Computed values

r2SCAN+rVV10 gives the 180° domain wall parallel to (10-10) in Al0.917Yb0.083N (wurtzite, P6_3mc) (IDB* zigzag wall, one random alloy configuration, 216-site supercell) an avg. Al bond length, mid-domain of 1.899 Å, an avg. Yb bond length, mid-domain of 2.148 Å, a ⟨d(Al)⟩ at the DW of 1.894 Å and a ⟨d(Yb)⟩ at the DW of 2.187 Å. r2SCAN+rVV10 predicts that the 180° domain wall parallel to (11-20) in Al0.333Sc0.333Ga0.333N (wurtzite, P6_3mc) (armchair inversion domain boundary, single random configuration of 240 sites) has an avg. Al bond length, mid-domain of 1.910 Å, an avg. Sc bond length, mid-domain of 2.071 Å, an avg. Ga bond length, mid-domain of 1.967 Å, a ⟨d(Al)⟩ at the DW of 1.906 Å, a ⟨d(Sc)⟩ at the DW of 2.077 Å and a ⟨d(Ga)⟩ at the DW of 1.963 Å.